First-principles data

Q: What does DFT-r2SCAN give for Pb8Mg2Te5SSe4 (Amm2) (remark: doubtful: the cell and its end members may not have kept one structure)?
A: The ΔE_mix vs. I4mm Pb4MgS3Se2 and I4mm Pb4MgTe3Se2 is 19.08 meV per atom.